1. Sc$_2$CaO$_4$ (Pnma), under +1.8% shear between [100] and [010]: PET-OMat-S (machine-learned potential) strain energy per atom 0.834 meV atom⁻¹, shear stress component 1.231 GPa
2. CoHfGe (Pnma), ε$_{biax}$ = -2.4% in the (001) plane: r²SCAN (remark: doubtful) strain energy per atom 15.85 meV atom⁻¹
3. double perovskite WCa$_3$O$_6$, uniaxially strained by -1.2% along [100]: CHGNet 0.3.0 (machine-learned potential) strain energy per atom 0.637 meV atom⁻¹, σ$_{uniaxial}$ (tensile > 0) -1.269 GPa
4. Au$_2$Ag$_5$ (I4/mmm), ε$_{biax}$ = +1% in the (100) plane: HSE06 strain energy per atom 2.059 meV atom⁻¹, mean in-plane stress (negative in compression) 1.844 GPa
5. AlNi$_2$Hf$_2$As (I$\bar{4}$2d), [001] axis strained by +2%, remaining dimensions unchanged: MACE-MPA-0 (machine-learned potential) strain energy per atom 4.412 meV atom⁻¹, σ$_{uniaxial}$ (tensile > 0) 4.080 GPa
6. Pd$_3$V (P6$_3$/mmc), ε$_{biax}$ = -0.75% in the (0001) plane: SevenNet-0 (machine-learned potential) strain energy per atom 1.405 meV atom⁻¹, mean in-plane stress (negative in compression) -2.050 GPa
7. ZnCaAsI (R$\bar{3}$m), under +5.4% shear between [1$\bar{1}$00] and [0001]: MACE-MPA-0+D3(BJ) (machine-learned potential) strain energy per atom 1.670 meV atom⁻¹, shear stress component 0.253 GPa
8. Bi$_2$Te$_3$ (Fdd2), ε$_{biax}$ = +2% in the (100) plane: PET-OMat-S (machine-learned potential) (remark: doubtful: it relaxed to a cell whose proportions differ from the given one's by over 8%) strain energy per atom 2.195 meV atom⁻¹, mean in-plane stress (negative in compression) 0.432 GPa
9. NbKO$_3$ (Amm2), under +3% shear between [001] and [100]: HSE06 strain energy per atom 3.065 meV atom⁻¹, shear stress component 2.636 GPa
10. Ge$_5$Si$_3$C$_6$ (Cm), ε$_{biax}$ = +2% in the (001) plane: PET-OMat-S (machine-learned potential) strain energy per atom 9.105 meV atom⁻¹, mean in-plane stress (negative in compression) 5.446 GPa
11. CoRu$_3$Hf$_4$ (Pmmm), ε$_{biax}$ = -1% in the (001) plane: PET-OMat-S (machine-learned potential) strain energy per atom 3.395 meV atom⁻¹, mean in-plane stress (negative in compression) -3.306 GPa
12. TiHgCu$_2$S$_4$ (I$\bar{4}$2m), uniaxially strained by +1.5% along [100]: PBEsol strain energy per atom 0.442 meV atom⁻¹, σ$_{uniaxial}$ (tensile > 0) 0.514 GPa
13. GaHgBr$_4$ (P$\bar{1}$), ε$_{biax}$ = +3% in the (001) plane: PET-OMAD-S+D3(BJ) (machine-learned potential) strain energy per atom 3.829 meV atom⁻¹, mean in-plane stress (negative in compression) 0.637 GPa
14. 33R-SiC (R3m), +2.4% biaxial strain in the (10-10) plane, other dimensions held: Vashishta (force field) strain energy per atom 18.47 meV atom⁻¹, mean in-plane stress (negative in compression) 11.03 GPa
15. SnCa$_6$SiO$_2$ (P4/mmm), ε$_{biax}$ = -1.2% in the (110) plane: PBEsol+D3 strain energy per atom 2.928 meV atom⁻¹, mean in-plane stress (negative in compression) -1.991 GPa
16. NiPd$_2$PtGe$_4$ (Pm), uniaxially strained by +1.5% along [001]: PET-OMat-S (machine-learned potential) strain energy per atom 1.092 meV atom⁻¹, σ$_{uniaxial}$ (tensile > 0) 1.409 GPa
17. Zn$_3$CoMg$_2$ (R$\bar{3}$m), under +3.6% shear between [11$\bar{2}$0] and [1$\bar{1}$00]: MACE-MPA-0 (machine-learned potential) strain energy per atom 2.529 meV atom⁻¹, shear stress component 1.456 GPa
18. InBi$_2$O$_4$F (C2/m), ε$_{biax}$ = -1.6% in the (001) plane: PBEsol+D3(BJ) strain energy per atom 4.521 meV atom⁻¹, mean in-plane stress (negative in compression) -3.468 GPa
19. Mg2Cd3ZnO6 (P2/m), -0.5% uniaxial strain along [010]: SevenNet-l3i5 (machine-learned potential) strain energy per atom 0.137 meV atom⁻¹, σ$_{uniaxial}$ (tensile > 0) -0.727 GPa
20. C$_5$H$_9$NO$_6$S (P$\bar{1}$), [001] axis strained by +3%, remaining dimensions unchanged: rVV10 strain energy per atom 1.061 meV atom⁻¹, σ$_{uniaxial}$ (tensile > 0) 1.156 GPa
21. Mo$_2$Zr$_2$CN$_3$ (Imm2), [010] axis strained by +1%, remaining dimensions unchanged: SevenNet-l3i5 (machine-learned potential) strain energy per atom 1.685 meV atom⁻¹, σ$_{uniaxial}$ (tensile > 0) 4.466 GPa
22. LaSc3O6 (Imm2), +0.5% biaxial strain in the (010) plane: SevenNet-0+D3(BJ) (machine-learned potential) strain energy per atom 0.626 meV atom⁻¹, mean in-plane stress (negative in compression) 1.592 GPa
23. Nb$_2$ZrCaO$_8$ (I$\bar{4}$m2), under +3% shear between [110] and [001]: PET-OMAD-S (machine-learned potential) strain energy per atom 0.680 meV atom⁻¹, shear stress component 0.593 GPa
24. Ca$_5$BaO$_6$ (C2/m), ε$_{biax}$ = +1.5% in the (001) plane: SevenNet-l3i5 (machine-learned potential) strain energy per atom 4.016 meV atom⁻¹, mean in-plane stress (negative in compression) 2.709 GPa